Computed values

r2SCAN+rVV10 shifted to the HSE06 gap run on C20H20N2O8 [P-1, #2] finished: index of refraction at 589 nm along a principal axis tilted 40° from b = 1.47, 589 nm refractive index along an indicatrix axis inclined at 19° to a = 1.78, refractive index at 40° from [001] at a wavelength of 589 nm = 1.94
r²SCAN run on Sc2SeS [R3m, #160] finished: second-order elastic constant C11 = 169 GPa, second-order elastic constant C12 = 50.6 GPa, second-order elastic constant C13 = 62.5 GPa, second-order elastic constant C33 = 190 GPa, second-order elastic constant C44 = 68.9 GPa, second-order elastic constant C14 = -11.5 GPa